Within HISS, VPt2Al4 (space group No. 166) (remark: not the ground state) is found to have a density of states within about 0.4 eV of the Fermi level of 0.276 states/eV per atom and a largest spin moment on one atom of 2.551 μB.
ordered Zr2PtZn0.75Hg0.25 (space group No. 71) (+3% equibiaxial strain in (001)) was studied in DFT-PBEsol, where its density of states within about 0.4 eV of the Fermi level equals 0.882 states/eV per atom, its energy relative to the unstrained cell equals 10.42 meV/atom and its mean in-plane stress, positive in tension equals 3.675 GPa.
CaZn7O12 (space group Im-3) (+1% biaxial strain in the (001) plane) was studied in DFT-r2SCAN, where its density of states within about 0.4 eV of the Fermi level equals 0.727 states/eV per atom, its energy relative to the unstrained cell equals 1.200 meV/atom and its mean in-plane stress, positive in tension equals 1.918 GPa.
LaCeCu2Si2 (space group No. 187) was studied in PBEsol+SOC, where its density of states within about 0.4 eV of the Fermi level equals 1.652 states/eV per atom, its largest spin moment on one atom equals 0.453 μB and its largest orbital moment on one atom, in size equals 0.228 μB.
Ti2Nb2WRu3 (space group No. 123) was studied in DFT-r2SCAN, where its density of states within about 0.4 eV of the Fermi level equals 0.770 states/eV per atom and its energy relative to the P4mm order with 17% unlike pairs equals 74.13 meV/atom.
TaSn2 (space group No. 70) was studied in DFT-PBEsol, where its density of states within about 0.4 eV of the Fermi level equals 0.506 states/eV per atom, its shear modulus (Hill average) equals 56.93 GPa, its Young's modulus (Hill average) equals 146.6 GPa, its Poisson's ratio (Hill average) equals 0.287, its longitudinal speed of sound in a polycrystal equals 4.244 km/s and its transverse speed of sound in a polycrystal equals 2.318 km/s.
NiCu10Al3 (space group P3m1) (at 12 GPa) was studied in DFT-PBEsol (remark: doubtful), where its density of states within about 0.4 eV of the Fermi level equals 0.385 states/eV per atom.
Within DFT-PBEsol, C14 TiCr2 (space group No. 194) (-2.25% biaxial strain parallel to (10-10), zero out-of-plane strain) is found to have a density of states within about 0.4 eV of the Fermi level of 0.715 states/eV per atom, an energy relative to the unstrained cell of 21.01 meV/atom and a mean in-plane stress, positive in tension of -12.15 GPa.
Within DFT-PBEsol, IrCo2Ni2Si10 (space group No. 160) (at a pressure of 3 GPa) is found to have a density of states within about 0.4 eV of the Fermi level of 0.237 states/eV per atom.
MnPd4Pt (space group C2/m) (+1% biaxial strain in the (001) plane) was studied in DFT-PBEsol, where its density of states within about 0.4 eV of the Fermi level equals 1.098 states/eV per atom, its largest spin moment on one atom equals 3.922 μB, its energy relative to the unstrained cell equals 3.315 meV/atom and its mean in-plane stress, positive in tension equals 3.381 GPa.
Within LAK, Ti8C2N3 (space group C2/m) (at 12 GPa) is found to have a density of states within about 0.4 eV of the Fermi level of 0.470 states/eV per atom.
Within DFT-PBEsol, FePt3Co8 (space group No. 10) is found to have a density of states within about 0.4 eV of the Fermi level of 1.135 states/eV per atom, a spin polarisation near the Fermi level of -54.08 % and a largest spin moment on one atom of 2.722 μB.